amorphous In-Ga-Zn oxide (In:Ga:Zn = 2:1:3), In atom (bonded to 5 O; 3.20 Å from the defect) at an O vacancy holding two H (charge 0; as two H on metals; the missing O was bonded to 1 Ga and 3 Zn; nearest metals Zn at 1.9 Å, Zn at 2.0 Å, Zn at 2.5 Å, Ga at 3.2 Å and Zn at 3.3 Å) by HSE06 on r2SCAN geometries (remark: such values missed their lab check, which had only other elements; a learned potential made the glass; the sign means little, as η is near 1) => ¹¹⁵In quadrupolar coupling constant C_Q -134 MHz
cubic ordered Mg$_{0.75}$Cd$_{0.25}$Te (P$\bar{4}$3m), K$_\text{Cd}$, ordered alloy, chemical potentials referenced to the elemental phases by rev-vdW-DF2 with HSE06 band edges (remark: not converged with the cell's size; not checked against measurements) => formation energy for E$_F$ in the middle of the band gap 0.28 eV, energetically most favorable charge state, Fermi level halfway between VBM and CBM -1 e
insertion reaction ZrF$_4$ + SiF$_2$ → Zr(SiF$_3$)F$_3$ in the gas phase by ωB97X-D3(BJ) (remark: a species has a lower isomer) => r(Zr···F) in the product (cleaved bond) 3.67 Å, Mayer bond order of the broken Zr-F bond in the product 0.02, r_Zr–Si (new bond, product geometry) 2.75 Å, Mayer bond order of the new Zr-Si bond in the product 0.92, r_Si–F (new bond, product geometry) 1.60 Å, Mayer bond order of the new Si-F bond in the product 1.14
one Sr atom on free-standing monolayer GaS with one S vacancy in the upper face, at the transition state for passing through by r2SCAN+rVV10 => out-of-plane position relative to the sheet centre plane 0.28 Å, Q$_B$(Sr) 1.42 e, atomic moment of strontium by Hirshfeld analysis 0.00 Bohr magnetons, total spin moment of the cell 0.0 Bohr magnetons, distance of closest approach between Sr and Ga atoms 2.79 Å, distance of closest approach between Sr and S atoms 2.89 Å
rhombohedral Al2 O3 (R$\bar{3}$c), cleavage through a sheet of Ca on Al sites in the (01-12) plane, corundum-type structure, 2.05 Ca per nm² or 1 per 2 primitive cells of the plane, neutral cell, cut between atomic planes 1.35 Å apart, with O outermost on both sides by r²SCAN => decohesion energy without relaxation at a separation of 2.2 Å beyond the equilibrium interplanar spacing 4.389 J/m2, decohesion energy for complete rigid separation 4.620 J/m2
Si(100)-2×1 slab with the dangling bond of every dimer atom saturated by one H, reaction Si-H* + W(NtBu)2(NMe2)2 → Si-NMe2* + WH(NtBu)2(NMe2) (ligand's swap with surface hydrogen), slab area 1.18 nm² per cell by r2SCAN+rVV10 (remark: its k-points omit Γ, so the gap may be too wide) => vacuum-referenced highest occupied level of the unreacted slab -5.25 eV, slab LUMO energy relative to vacuum before the reaction step -3.56 eV, highest occupied level of the slab relative to the vacuum level after the reaction and removal of any gaseous product -4.89 eV
elementary step AlH(CH$_3$)$_2$* → AlH(CH$_3$)* + CH$_3$* over the Al/Rh termination of RhAl(110) after deposition of 15.8 Al atoms per nm², cell cross-section 1.01 nm^2 by harmonic transition-state theory on r2SCAN+rVV10//rev-vdW-DF2 (remark: the same calculation in rev-vdW-DF2 missed its lab check on clean surfaces' barriers; the surface itself rearranges) => log10(k$_1$/s⁻¹), forward step, T = 200 °C 10.7, log10(k$_1$/s⁻¹), forward step, T = 300 °C 11.0, log10(k$_1$/s⁻¹), forward step, T = 400 °C 11.2, log10 of the reactive sticking coefficient at 300 °C 0.0
1 ML H(fcc)/Ru(0001), N atom (in C12H33HfN4, which has no bond to the surface; bonded to 2 C and Hf; one of 3 alike) of reacted Hf(NEtMe)4 (turned into C12H33HfN4 (with H from the slab, with no bond to the surface)), surface coverage 0.63 nm⁻² by r2SCAN on r2SCAN+rVV10 geometries (remark: other products may be lower) => ground-state Bader charge of N -1.29 e, initial-state ΔBE(N 1s) range across like atoms (max − min) 0.41 eV
NO adsorbate on a clean bixbyite In$_2$O$_3$(111) slab, adsorbed as the whole molecule, 0.56 per square nanometre by r2SCAN+rVV10 (remark: not checked against measurements; a self-trapped state could be lower; the gap nearly closes, so it's sensitive to the cell and method) => binding energy to the surface (negative if bound) -0.81 eV
aqueous-phase germanium–silicon bond oxidation of GeH$_3$-SiH$_3$ (a model cluster for SiGe) with H$_2$O$_2$ as the oxidant and F⁻ present, extra explicit H2O: 3, etchant: 1 M and preassociated, oxidation: multistep by PBE0-D3(BJ)/SMD//B3LYP-D4 (remark: this method missed its lab check; no saddle was found, so a constrained structure stands in for it; in ωB97M-V/SMD it lies below a neighboring minimum, so is no barrier from that side) => Gibbs energy ΔG of transition state 3 (silicon–oxygen bond formation) at 25 °C with respect to the reactants at infinite separation 61.3 kJ/mol
Ga on Ta's site in amorphous Cu50Ta50, mean over sites by RPBE on r2SCAN geometries (remark: not checked against measurements; a learned potential made the glass; only 2 sites gave a value; sites were chosen for an easy hop of the host's atom) => attractive interaction energy with a neighbouring Ta vacancy (negative if repulsive) 0.00 eV, hopping barrier to a neighbouring vacant Ta site 0.23 eV
Li/Ta co-substituted AlN in the layered hexagonal phase, kept flat, with cation-site fractions of 16.7% and 16.7%, respectively, relaxed lattice parameters and positions (zero stress), one Al$_{32}$Li$_8$Ta$_8$N$_{48}$ SQS, no configurational averaging by PBEsol (remark: not checked against measurements) => relative energy with respect to the wurtzite phase 13.5 meV per formula unit
fluorinated ($\bar{1}$11) surface of monoclinic HfO$_2$ with 18.3 F atoms per nm², surface F atom (bonded to Hf; 0.5 Å below the adsorbate-free surface's top heavy atom) beside intact adsorbed HNMe2, surface coverage 0.76 nm⁻² by PBEsol ΔSCF on r2SCAN+rVV10 geometries (remark: its lab check passed, but had no case like this; the surface is metastable, as it has a lower form; a bond of the surface opens) => F 1s BE (vs. E$_{vac}$ of the adsorbate-free surface, one-point calibration to experiment) 691.06 eV
vacancy-compensated Sr-doped Pca2₁ Hf$_{0.5}$Zr$_{0.5}$O$_2$, Sr on 6.25% of cation sites and vacancies on 3.12% of O sites, film orientation (001), biaxial strain +2%, one Hf$_{15}$Zr$_{15}$Sr$_2$O$_{62}$ SQS, switching path: uniform, via Pbcm, oxygen through the cation planes by PBEsol (remark: the same calculation in r2SCAN+rVV10 missed its lab check; real films switch at far lower fields) => E$_c$ (intrinsic, max. path slope, forward) 16.7 MV/cm, intrinsic coercive field for backward switching, from the steepest slope of the energy path 16.8 MV/cm
parallel bilayer of H-WTe2 on GaS in AbbA AbA stacking, bottom-up stacking notation, uppercase anions, strained into a commensurate 1×1 cell by HSE06-D3(BJ) on r2SCAN+rVV10 geometries (remark: not checked against measurements) => electrostatic potential difference (vacuum above minus vacuum below) -22.3 mV
wurtzite AlN, Os$_\text{Al}$, charge +3, spin 1, about C3v symmetry, nucleus: Al with 4 N at 1.84 to 2.03 Å, 3.1 Å from the atom with the most spin, mean of 3 alike by HSE06 => e²qQ/h of ²⁷Al 15.2 MHz, η$_{EFG}$ 0.31, Voronoi spin population of the atom 0.012 electrons, spin-up minus spin-down s occupation in the atom's PAW sphere 0.002 electrons, p-orbital spin population in the atom's PAW sphere 0.006 electrons, integrated d spin density inside the atomic PAW sphere 0.003 electrons